Task: estimate the DFT (PBEsol) result for Sc2Te (P-3m1).
Answer: resistivity times mean free path, ρλ (mean over directions) 22.38 10⁻¹⁶ Ω m², resistivity times mean free path, ρλ (in the basal plane) 19.91 10⁻¹⁶ Ω m², resistivity times mean free path, ρλ (along c) 29.77 10⁻¹⁶ Ω m², Poisson's ratio (Hill average) 0.314, longitudinal speed of sound in a polycrystal 4.434 km/s and transverse speed of sound in a polycrystal 2.308 km/s

Q: What does DFT (PBEsol) give for V3Zn (P4/mmm)?
A: The resistivity times mean free path, ρλ (mean over directions) is 8.270 10⁻¹⁶ Ω m², the resistivity times mean free path, ρλ (in the basal plane) is 7.224 10⁻¹⁶ Ω m², the resistivity times mean free path, ρλ (along c) is 11.64 10⁻¹⁶ Ω m², the Poisson's ratio (Hill average) is 0.352, the longitudinal speed of sound in a polycrystal is 5.992 km/s and the transverse speed of sound in a polycrystal is 2.867 km/s.